Calculated properties

1. thermal ALD of TiSi2 on Si-terminated C54-TiSi2(111) from Ti(CH3)2Cp2, then SiH3CH3, doses: 10 Pa for 2 s then 100 Pa for 10 s, with 5 s purges: a mean-field microkinetic model on optB88-vdW//rev-vdW-DF2 (worse than guessing on published processes) (remark: this model missed its lab check; the model has no sink for the precursor's carbon, so any that stays limits growth; saturation is unsure, as dense layers rebuild the surface; no growth of TiSi2, with solid SiC favoured; that may be false, as this functional puts deposition too far uphill; not yet steady) net per-cycle Si growth at 400 °C 0.00 atoms/nm², net per-cycle Ti growth at 400 °C 0.00 atoms/nm²
2. thermal ALD of TaSi2 on Si-terminated TaSi2(10-12) from Ta(CH3O)5, then SiH3Cl, doses: 10 Pa for 2 s then 100 Pa for 10 s, with 5 s purges: a mean-field microkinetic model on optB88-vdW//rev-vdW-DF2 (worse than guessing on published processes) (remark: this model missed its lab check; growth from the precursor alone may be false; the model has no sink for the precursor's carbon, so any that stays limits growth; saturation is unsure, as dense layers rebuild the surface; no growth of TaSi2, with solid SiC favoured; that may be false, as this functional puts deposition too far uphill; not yet steady) net per-cycle Si growth at 300 °C 0.0082 atoms/nm², net per-cycle Ta growth at 300 °C 0.00 atoms/nm²
3. thermal-mode ALD of WSi2, step 1 W(CO)6, step 2 SiCl4, step 3 H2, on the Si-terminated tetragonal WSi2(112) growth surface, doses: 10 Pa for 2 s then 100 Pa for 10 s then 100 Pa for 10 s, with 5 s purges: a mean-field microkinetic model on RPBE//rev-vdW-DF2 (worse than guessing on published processes) (remark: this model missed its lab check; growth from the precursor alone may be false; the model has no sink for the precursor's carbon, so any that stays limits growth; no growth of WSi2; that may be false, as this functional puts deposition too far uphill) net per-cycle Si growth at 400 °C 0.00 atoms/nm², net per-cycle W growth at 400 °C 0.00 atoms/nm²